Simulation summary

r²SCAN+rVV10 predicts that the 180° DW on (31-40) in wurtzite-type GaN (an IDB* broken by a kink at every 3.5 cells, which steps forward by shifting these kinks along, with both directions across the polar axis strained by -1%) (remark: this method missed its lab check) has an excess length normal to the domain wall of 5 pm.